Computed values

HfCl4 adsorbed on a full inhibitor layer of trimethoxy(phenyl)silane (bound by SiPh(OMe)3 + H* → SiC8H11O2* + CH4O; 2.1 per nm²) on amorphous SiO₂ surface with an OH density of 4.1 nm⁻² (supercell area of 1.45 nm²) was studied in r2SCAN+rVV10 (remark: one patch of a glass that a learned potential made; the slab has a lower form), where its shortest distance from the molecule's Cl to the surface's H equals 2.58 Å, its shortest distance from the molecule's Hf to an inhibitor's O equals 2.29 Å, its shortest distance from the molecule's Hf to the surface's O equals 2.25 Å, its height of the precursor's Hf above the undisturbed layer's top heavy atom equals -2.7 Å and its net Bader charge of the adsorbed molecule equals -0.08 e. MoO2Cl2 adsorbed on a full inhibitor layer of (dimethylamino)trimethylsilane (bound by SiMe3(NMe2) + H* → SiC3H9* + C2H7N; 2.7 per nm²), less one molecule per cell, on amorphous Al₂O₃ surface with an OH density of 7.2 nm⁻² (supercell area of 1.11 nm²) was studied in r2SCAN+rVV10 (remark: one patch of a glass that a learned potential made; the slab has a lower form), where its shortest distance from the molecule's Cl to the surface's H equals 2.36 Å, its shortest distance from the molecule's O to the surface's H equals 1.72 Å, its shortest distance from the molecule's Mo to the surface's O equals 2.13 Å, its height of the precursor's Mo above the undisturbed layer's top heavy atom equals -1.7 Å and its net Bader charge of the adsorbed molecule equals -0.16 e.